SnGe3 in P3m1 was studied in r2SCAN, where its V/N equals 26 A^3/atom.